The etch step (*O)SiF3 + CH3F(g) → *OCH3 + SiF4(g) (CH3F breaking the last Si-O back bond; once the site has reacted with 2 HF) on amorphous SiO2 with 4.1 F per nm² (at the Si that starts bonded to F at 1.56, F at 1.57, F at 1.57 and O at 1.60 Å, whose 1.60 Å bond breaks, 1.45 nm² cell) was studied in transition-state theory on r2SCAN+rVV10 (remark: this method missed its lab check on barriers; one patch of a glass that a learned potential made; one site of one small amorphous model; the surface is metastable, as it has a lower form), where its common logarithm of the rate in s⁻¹ per empty site for crossing the barrier from the gas at 1 Torr and 25 °C equals -38.9, its common logarithm of the rate in s⁻¹ per empty site for crossing the barrier from the gas at 1 Torr and 250 °C equals -21.9, its common logarithm of the rate in s⁻¹ per empty site for crossing the barrier from the gas at 1 Torr and 600 °C equals -12.5, its log base 10 of the per-second reaction rate constant of the adsorbed species at 25 °C equals -34.5, its log base 10 of the per-second reaction rate constant of the adsorbed species at 250 °C equals -15.4 and its log base 10 of the per-second reaction rate constant of the adsorbed species at 600 °C equals -5.1. Within transition-state theory on r2SCAN+rVV10, the reaction GeH4(g) + H* → GeH3* + H2(g) (exchange with a surface group; the molecule's Ge atom gives one of its own H atoms to the leaving group, and takes the surface's) at a surface Ge atom on H-covered Ge(111) (1.25 nm² cell) (remark: not checked against measurements) is found to have a lg(r/s⁻¹) per free surface site, gas → TS, 1 Torr, 300 °C of -11.9, a lg(r/s⁻¹) per free surface site, gas → TS, 1 Torr, 400 °C of -9.4 and a lg(r/s⁻¹) per free surface site, gas → TS, 1 Torr, 500 °C of -7.4. The etch step (*C)3CF + F(g) → (*C)2CF2 + *C• (F• breaking the C-C back bond) on diamond(111), with one F on each top C atom (0.88 nm² cell) was studied in transition-state theory on r2SCAN+rVV10 (remark: this method missed its lab check on barriers; semilocal DFT tends to lower or remove radicals' barriers), where its log10 of the pseudo-first-order rate constant in s⁻¹ per free site, from the gas at 1 Torr and 25 °C equals -86.8, its log10 of the pseudo-first-order rate constant in s⁻¹ per free site, from the gas at 1 Torr and 250 °C equals -47.9, its log10 of the pseudo-first-order rate constant in s⁻¹ per free site, from the gas at 1 Torr and 600 °C equals -27.1 and its log10 of the kinetic constant in s⁻¹ for the adsorbed molecule passing over the barrier at 25 °C equals -80.7. Within transition-state theory on r2SCAN+rVV10, the reaction Cr(CO)6 → Cr(CO)5* + CO (neutral ligand's displacement) on hydroxylated monoclinic HfO2(-111), with 2.3 terminal OH and 2.3 bridging OH per nm² (1.31 nm² cell) (remark: not checked against measurements; the barrier may be largely the molecule's release from another site) is found to have a lg(r/s⁻¹) per free surface site, gas → TS, 1 Torr, 100 °C of -8.1, a lg(r/s⁻¹) per free surface site, gas → TS, 1 Torr, 200 °C of -6.1, a lg(r/s⁻¹) per free surface site, gas → TS, 1 Torr, 300 °C of -4.8 and a lg(r/s⁻¹) per free surface site, gas → TS, 1 Torr, 400 °C of -3.8. The etch step CF4(g) → CF3 (on 1 Au) + F (on 3 Au) (CF4 breaking its C-F bond) on clean Au(111) surface (1.16 nm² cell) was studied in transition-state theory on r2SCAN+rVV10 (remark: not checked against measurements), where its log10 of the pseudo-first-order rate constant in s⁻¹ per free site, from the gas at 1 Torr and 25 °C equals -36.2, its log10 of the pseudo-first-order rate constant in s⁻¹ per free site, from the gas at 1 Torr and 250 °C equals -18.5, its log10 of the pseudo-first-order rate constant in s⁻¹ per free site, from the gas at 1 Torr and 600 °C equals -8.9, its log10 of the kinetic constant in s⁻¹ for the adsorbed molecule passing over the barrier at 25 °C equals -29.8, its log10 of the kinetic constant in s⁻¹ for the adsorbed molecule passing over the barrier at 250 °C equals -10.9 and its log10 of the kinetic constant in s⁻¹ for the adsorbed molecule passing over the barrier at 600 °C equals -0.8. The etch step (*Ge)(*Si)GeF2 + HF(g) → (*Ge)GeF3 + *SiH (HF breaking the Ge-Si back bond; once the site has reacted with 1 HF) on H-covered Si0.5Ge0.5(100) surface (2×1, 1 H on each dimer atom) (at the Ge that starts bonded to F at 1.75, F at 1.77, Si at 2.39 and Ge at 2.43 Å, whose 2.39 Å bond breaks, 1.22 nm² cell) was studied in transition-state theory on RPBE//r2SCAN+rVV10 (remark: r2SCAN+rVV10 missed its lab check on barriers; one random arrangement of the alloy), where its common logarithm of the rate in s⁻¹ per empty site for crossing the barrier from the gas at 1 Torr and 25 °C equals -25.6, its common logarithm of the rate in s⁻¹ per empty site for crossing the barrier from the gas at 1 Torr and 250 °C equals -13.3 and its common logarithm of the rate in s⁻¹ per empty site for crossing the barrier from the gas at 1 Torr and 600 °C equals -6.7. The reaction AsH3(g) → AsH2* + H* (dissociative adsorption; AsH2 goes to the Ga atom and H to the N atom) at two bonded surface atoms (bare Ga and bare N) on clean GaN(11-20) (1.14 nm² cell) was studied in transition-state theory on RPBE//r2SCAN+rVV10 (remark: r2SCAN+rVV10 missed its lab check on barriers; a higher saddle may lie on the way), where its log_10 r for barrier crossing from the gas phase (r in s⁻¹ per unoccupied site, p = 1 Torr, T = 700 °C) equals -1.6, its log_10 r for barrier crossing from the gas phase (r in s⁻¹ per unoccupied site, p = 1 Torr, T = 900 °C) equals -0.7 and its log_10 r for barrier crossing from the gas phase (r in s⁻¹ per unoccupied site, p = 1 Torr, T = 1100 °C) equals -0.1. Within transition-state theory on RPBE//r2SCAN+rVV10, the reaction N-SiHCl2* + NH2 → N-SiHCl(NH2)* + Cl (ligand's substitution by a radical; following N-H* + SiHCl3 → N-SiHCl2* + HCl; the grafted Si is bonded to one NH of the surface) on β-Si3N4(0001) with 6.0 NH2 and 6.0 NH per nm² (1.50 nm² cell) (remark: not checked against measurements; a barrierless path may exist; a higher saddle may lie on the way; a lower path may exist) is found to have a lg(r/s⁻¹) per free surface site, gas → TS, 1 Torr, 100 °C of -4.5, a lg(r/s⁻¹) per free surface site, gas → TS, 1 Torr, 200 °C of -3.0, a lg(r/s⁻¹) per free surface site, gas → TS, 1 Torr, 300 °C of -2.1 and a lg(r/s⁻¹) per free surface site, gas → TS, 1 Torr, 400 °C of -1.4.